Simulation summary

| formula | symmetry | functional | remark | excess enthalpy over a mechanical mixture of C2/m La5Pb2O12 and C2/m La5Si2O12 [meV/atom] |
|---|---|---|---|---|
| La5PbSiO12 | C2 | HSE06 | doubtful: the cell and its end members may not have kept one structure | -12.98 |